Calculated properties

1. Na$_{8}$Mo$_{2}$N$_{4}$S$_{3}$O [#1]: PET-MAD-S 1.6 (machine-learned potential) Debye temperature from elastic constants 291.9 K
2. BiSnO$_{2}$Br [#42]: MACE-MPA-0 (machine-learned potential) Debye temperature from elastic constants 207.2 K